First-principles data

compound  space group  system  functional  remark  result
CaLaSe<sub>2</sub>  No. 123  neutral V<sub>La</sub>, 32-atom supercell  r2SCAN+SOC  -  average DOS within approximately ±0.4 eV of the Fermi level 0.290 states/eV per atom
HfTi<sub>3</sub>Al<sub>2</sub>  No. 164  Ta<sub>Hf</sub>, substituted fraction x = 1/6  r2SCAN  -  average DOS within approximately ±0.4 eV of the Fermi level 0.901 states/eV per atom
FeAlGe  No. 129  -  LDA  -  average DOS within approximately ±0.4 eV of the Fermi level 0.659 states/eV per atom
Na<sub>3</sub>AuIn<sub>2</sub>  No. 227  -  optB88-vdW  -  average DOS within approximately ±0.4 eV of the Fermi level 0.342 states/eV per atom
Mg<sub>5</sub>PdAl  No. 123  neutral V<sub>Al</sub>, 56-atom supercell  PBEsol  -  average DOS within approximately ±0.4 eV of the Fermi level 0.368 states/eV per atom
Ti<sub>5</sub>S<sub>4</sub>  No. 87  Se<sub>S</sub>, substituted fraction x = 1/12  r2SCAN  -  average DOS within approximately ±0.4 eV of the Fermi level 0.724 states/eV per atom
Sc4PdGa3  Pmm2  neutral Sc vacancy (next to 3 Ga and 4 Pd), 32-atom cell  r2SCAN+SOC  -  average DOS within approximately ±0.4 eV of the Fermi level 0.706 states/eV per atom
TaMnCo<sub>2</sub>  No. 225  -  OFR2  -  average DOS within approximately ±0.4 eV of the Fermi level 0.502 states/eV per atom; spin polarisation near the Fermi level 64.94 %; max. atomic spin moment m<sub>s</sub> 3.484 Bohr magnetons
Mg2YAg  Cmcm  neutral Y-on-Mg antisite, 32-atom cell  r2SCAN+rVV10  -  average DOS within approximately ±0.4 eV of the Fermi level 0.623 states/eV per atom
Y4PtGa12  Im-3m  -  HSE06  -  average DOS within approximately ±0.4 eV of the Fermi level 0.195 states/eV per atom
In<sub>6</sub>GaTe<sub>4</sub>Se<sub>3</sub>  No. 8  -  r2SCAN  -  average DOS within approximately ±0.4 eV of the Fermi level 0.374 states/eV per atom
W3Mo  C2/m  neutral W vacancy (site 3 of 3), 32-atom cell  PBEsol  -  average DOS within approximately ±0.4 eV of the Fermi level 0.528 states/eV per atom
TiZn<sub>2</sub>Al<sub>5</sub>  No. 2  -  BEEF-vdW  -  average DOS within approximately ±0.4 eV of the Fermi level 0.354 states/eV per atom
TaW<sub>3</sub>S<sub>2</sub>Se<sub>6</sub>  No. 187  neutral S<sub>Se</sub> (site 2 of 3), 48-atom supercell  LDA  -  average DOS within approximately ±0.4 eV of the Fermi level 0.190 states/eV per atom
CoNiSi<sub>4</sub>  No. 59  Fe<sub>Co</sub>, substituted fraction x = 1/4  r2SCAN  -  average DOS within approximately ±0.4 eV of the Fermi level 0.220 states/eV per atom
TiPd<sub>7</sub>  No. 225  neutral V<sub>Ti</sub>, 32-atom supercell  r2SCAN  -  average DOS within approximately ±0.4 eV of the Fermi level 1.076 states/eV per atom
4Ha-tantalum diselenide  -  -  HSE06+D3(BJ)  -  average DOS within approximately ±0.4 eV of the Fermi level 0.550 states/eV per atom
CuBi4Te7  P-3m1  -  PBEsol+D3(BJ)  -  average DOS within approximately ±0.4 eV of the Fermi level 0.435 states/eV per atom
Nb<sub>6</sub>C<sub>3</sub>N  No. 146  Ge<sub>C</sub> (site 1 of 3), substituted fraction x = 1/12  PBEsol  -  average DOS within approximately ±0.4 eV of the Fermi level 0.438 states/eV per atom
Ni<sub>5</sub>CuGe<sub>2</sub>  No. 55  neutral Ni<sub>Cu</sub>, 32-atom supercell  vdW-DF2  -  average DOS within approximately ±0.4 eV of the Fermi level 0.487 states/eV per atom
Co3GaAl3  R-3m  Zn substituting for Ga, 1 in 4  HISS  -  average DOS within approximately ±0.4 eV of the Fermi level 0.272 states/eV per atom; spin polarisation near the Fermi level 3.92 %; net magnetic moment of the simulation cell (spin only) 10.4 Bohr magnetons; max. atomic spin moment m<sub>s</sub> 1.012 Bohr magnetons
Mg<sub>3</sub>Ga  No. 59  Al<sub>Ga</sub>, substituted fraction x = 1/8  r2SCAN+D3(BJ)-ATM  doubtful  average DOS within approximately ±0.4 eV of the Fermi level 0.369 states/eV per atom
Y<sub>4</sub>CNSe<sub>2</sub>  No. 10  -  r2SCAN+D3(BJ)  -  average DOS within approximately ±0.4 eV of the Fermi level 0.247 states/eV per atom
Nb2Pt3S8Se2  P-3m1  -  LDA  -  average DOS within approximately ±0.4 eV of the Fermi level 0.373 states/eV per atom